{"compound": "reaction Ta(HN(CH3)2)(N(CH3)2)(NH)* → Ta(N(CH3)2)(NH)* + HN(CH3)2* on N-terminated ε-TaN(10-11)", "method": "harmonic transition-state theory on r2SCAN+rVV10//rev-vdW-DF2", "remark": "the same calculation in rev-vdW-DF2 missed its lab check on barriers", "log10 of the forward rate coefficient in s⁻¹ at 200 °C": 0.4, "log10 of the forward rate coefficient in s⁻¹ at 300 °C": 3.0, "log10 of the forward rate coefficient in s⁻¹ at 400 °C": 4.8, "log10 of the reverse rate constant in s⁻¹ at 300 °C, per site at unit coverages": 0.3}
{"compound": "OH-terminated m-HfO2(-111) (terminal OH: 2.3 nm⁻², bridging OH: 2.3 nm⁻²)", "system": "surface Hf atom (bonded to 6 O, and to Cl of the adsorbate; 1.5 Å below the adsorbate-free surface's top heavy atom; one of 2 alike) beside reacted SiCl2 (split into ClSi (on Hf and O) and Cl (on Hf)), surface concentration Γ = 0.76 nm⁻²", "method": "HSE06 ΔSCF on r2SCAN+rVV10 geometries", "remark": "its lab check passed, but had no case like this; other products may be lower; less sure for a transition metal in a compound", "Hf 4f7/2 core-level shift with respect to the substrate line [eV]": 0.09}
{"compound": "H/Si(100)-(2×1) at one H per dimer atom", "system": "reaction Si-H* + HfCp2Me2 → Si-Me* + HfH(C5H5)2Me (HfCp2Me2 = bis(cyclopentadienyl)dimethylhafnium), A = 1.18 nm² per cell", "method": "ωB97M-V//r2SCAN+rVV10", "remark": "r2SCAN+rVV10 missed its lab check on barriers", "activation energy Ea referenced to the adsorbed state [eV]": 1.19, "ΔE‡ relative to the separated reactants [eV]": 0.51}
{"compound": "N-Si2Ga dangling bond near the polar GaN/Si3N4 interfaces", "system": "amorphous Si3N4 on GaN(0001) (Ga face), interface no. 1, 1.1 Å from the interface into the Si3N4", "method": "HISS", "remark": "one site in one model; shallow levels aren't counted", "most stable defect charge state with the Fermi energy at the valence-band maximum of GaN [e]": 1, "lowest-energy charge state with the Fermi level at the GaN CBM [e]": -1}